Computed values

Within rMS-RPBEl, monoclinic MgZn3O2S2 (C2, no. 5) (remark: doubtful: it includes the strain energy of another functional's geometry) is found to have a mixing energy relative to Zn2OS and Mg2OS in the I-42d structure of -4.852 meV per atom.